Simulation summary

| Crystal | Space group | System | Functional | Result |
|---|---|---|---|---|
| NpAcLa<sub>2</sub>O<sub>8</sub> | C2/c, no. 15 | element: Np | harmonic phonons in HSE06 (as a correction to r²SCAN's) | rms vibrational amplitude of neptunium along a single axis at 0 K with the HSE06 hybrid functional 0.0252 Å; rms vibrational amplitude of neptunium along a single axis at 298 K with the HSE06 hybrid functional 0.061 Å |
| KBSe<sub>2</sub> | Fddd, no. 70 | - | r²SCAN, of the electrons alone, at long wavelengths | optical anisotropy Δn 0.292; real part of the refractive index 2.034 |
| RaPd5P3 | Cmcm | - | r²SCAN | calculated bandgap energy 0.00 eV |
| Li7PbSi2 | R3m | - | r²SCAN | density 2.98 g/cm3; atomization energy per atom 2.58 eV atom⁻¹; total DOS at the Fermi energy 0.239 per eV per atom |